Computed values

- rock-salt ScSe (space group Fm-3m), +2% biaxial strain in the (001) plane: HSE12s lowest optical phonon frequency at Γ (imaginary shown as negative) 218.4 cm⁻¹
- beta-Al2TiO5 (space group #63), uniaxially strained by -2% along [001]: DFT (PBEsol) lowest optical phonon frequency at Γ (imaginary shown as negative) 175.2 cm⁻¹, relative permittivity ε_r (electronic contribution, averaged over directions) 4.152, polarization-averaged long-wavelength refractive index 2.038 [experiment: unstrained Al2TiO5 (Cmcm): refractive index = 2.06 (at 589 nm, greatest principal value)]
- Mg2Si2P3Bi (space group #5): DFT (PBEsol) lowest optical phonon frequency at Γ (imaginary shown as negative) 71.32 cm⁻¹
- PdNiB2 (space group #31): DFT (PBEsol) lowest optical phonon frequency at Γ (imaginary shown as negative) 124.0 cm⁻¹, EPC constant λ 0.461, electronic MFP λ_e (T = 300 K) 4.865 nm
- Pb3SnSTe3 (space group R3m), -2% uniaxial strain along [0001]: r2SCAN meta-GGA lowest optical phonon frequency at Γ (imaginary shown as negative) -29.01 cm⁻¹
- IrPt (space group Pmma), on the lattice of CoPt: HSE06 hybrid DFT lowest optical phonon frequency at Γ (imaginary shown as negative) 80.29 cm⁻¹
- BeHgZn2S4 (space group #160), uniaxially strained by -0.75% along [1-100]: r2SCAN meta-GGA lowest optical phonon frequency at Γ (imaginary shown as negative) 28.13 cm⁻¹, relative permittivity ε_r (electronic contribution, averaged over directions) 6.019, polarization-averaged long-wavelength refractive index 2.453
- MgCd3S4 (space group #215), (001) plane strained biaxially by -2.4%, remaining dimensions unchanged: PET-OMat-S (machine-learned potential) lowest optical phonon frequency at Γ (imaginary shown as negative) 49.49 cm⁻¹
- Pd2AuIn3 (space group #164): rev-vdW-DF2 lowest optical phonon frequency at Γ (imaginary shown as negative) 47.23 cm⁻¹
- Ba2SrRuO6 (space group #87), -1% biaxial strain parallel to (001): DFT (PBEsol) (remark: not the ground state) lowest optical phonon frequency at Γ (imaginary shown as negative) 55.49 cm⁻¹
- HfRhPdSn (space group F-43m): SevenNet-0 (machine-learned potential) lowest optical phonon frequency at Γ (imaginary shown as negative) 37.17 cm⁻¹
- Mg2GeO4 (space group #70): PET-OMat-S (machine-learned potential) lowest optical phonon frequency at Γ (imaginary shown as negative) -56.19 cm⁻¹
- La2PdSi3 (space group Pmm2), +3% biaxial strain in the (001) plane: PET-MAD-S 1.6 (machine-learned potential) lowest optical phonon frequency at Γ (imaginary shown as negative) 75.36 cm⁻¹
- Sr2SiF8 (space group C2/m), +2% uniaxial strain along [001]: DFT (PBEsol) lowest optical phonon frequency at Γ (imaginary shown as negative) 76.93 cm⁻¹
- Li2HfCl6 (space group #162): PET-OMAD-S+D3(BJ) (machine-learned potential) lowest optical phonon frequency at Γ (imaginary shown as negative) 88.74 cm⁻¹
- Fe2CoGe (space group #123): HISS lowest optical phonon frequency at Γ (imaginary shown as negative) 179.4 cm⁻¹
- BaSr2CaS4 (space group #10): DFT (PBEsol) lowest optical phonon frequency at Γ (imaginary shown as negative) 79.22 cm⁻¹, relative permittivity ε_r (electronic contribution, averaged over directions) 5.008, direction-averaged lattice contribution to the thermal conductivity at 300 K 4.589 W m⁻¹ K⁻¹, directionally averaged lattice thermal conductivity at 300 K without isotope scattering 4.618 W m⁻¹ K⁻¹, polarization-averaged long-wavelength refractive index 2.238
- Na2GeN2 (space group #139), -1.5% biaxial strain parallel to (100): r2SCAN meta-GGA lowest optical phonon frequency at Γ (imaginary shown as negative) 90.48 cm⁻¹
- HgZn2S3 (space group #160): DFT (PBEsol) lowest optical phonon frequency at Γ (imaginary shown as negative) 31.64 cm⁻¹
- Pt5SnSb (space group #123): DFT (PBEsol) lowest optical phonon frequency at Γ (imaginary shown as negative) 64.24 cm⁻¹
- AgYSSe (space group R3m), on the lattice of NaYSSe: MACE-MPA-0 (machine-learned potential) lowest optical phonon frequency at Γ (imaginary shown as negative) 21.45 cm⁻¹
- LaIrGa5 (space group #123), in the unit cell of LaCoGa5: r2SCAN meta-GGA lowest optical phonon frequency at Γ (imaginary shown as negative) 70.08 cm⁻¹
- SnGe3C2 (space group Cm), at 8 GPa: r2SCAN meta-GGA lowest optical phonon frequency at Γ (imaginary shown as negative) 75.61 cm⁻¹
- EuLa2O4I (space group #123): r2SCAN meta-GGA lowest optical phonon frequency at Γ (imaginary shown as negative) 43.92 cm⁻¹
- SbO (space group #164): rVV10 lowest optical phonon frequency at Γ (imaginary shown as negative) -185.4 cm⁻¹
- Hg2Zn3Se4Te (space group #160), -0.5% biaxial strain parallel to (0001): SevenNet-l3i5+D3(BJ) (machine-learned potential) lowest optical phonon frequency at Γ (imaginary shown as negative) 17.65 cm⁻¹
- Y2AlN3 (space group Immm), +2.4% biaxial strain in the (010) plane: r2SCAN meta-GGA lowest optical phonon frequency at Γ (imaginary shown as negative) -280.7 cm⁻¹, relative permittivity ε_r (electronic contribution, averaged over directions) 7.674, polarization-averaged long-wavelength refractive index 2.770
- K2CaCdSb2 (space group #115), uniaxially strained by +2.4% along [100]: DFT (PBEsol) lowest optical phonon frequency at Γ (imaginary shown as negative) 69.73 cm⁻¹
- Cd4ZnSTe4 (space group R3m), -0.5% biaxial strain in the (11-20) plane: DFT (PBEsol) lowest optical phonon frequency at Γ (imaginary shown as negative) 21.29 cm⁻¹
- GaAlNAs (space group #115), in the unit cell of GaAlNP: DFT (PBEsol) lowest optical phonon frequency at Γ (imaginary shown as negative) 64.16 cm⁻¹
- B2 CoGa (space group Pm-3m), +1% uniaxial strain along [001]: SG4 lowest optical phonon frequency at Γ (imaginary shown as negative) 245.9 cm⁻¹
- Co2ZnSn (space group Fm-3m): DFT (PBEsol) lowest optical phonon frequency at Γ (imaginary shown as negative) 183.8 cm⁻¹